First-principles data

| compound | system | functional | calculated band gap Eg [eV] |
|---|---|---|---|
| 3R-Lu2CCl2 | at 1 GPa | rev-vdW-DF2 | 0.85 |